Computed values

* monoclinic KHS₃ (P2₁): r2SCAN shifted to the HSE06 gap long-wavelength limit of the optical refractive index n∞ 2.00, high-frequency dielectric constant ε∞ 4.00, optical constant n at 589 nm 2.09, long-wavelength birefringence 0.274, birefringence (λ = 589 nm) 0.337, νd 13
* chondrodite Mg₅Si₂O₈F₂: r2SCAN shifted to the HSE06 gap long-wavelength limit of the optical refractive index n∞ 1.58, high-frequency dielectric constant ε∞ 2.49, optical constant n at 589 nm 1.59, long-wavelength birefringence 0.017, birefringence (λ = 589 nm) 0.018, νd 83 [experiment: refractive index 1.582 (at 589 nm, least principal value), size of the birefringence 0.03 (chondrodite)]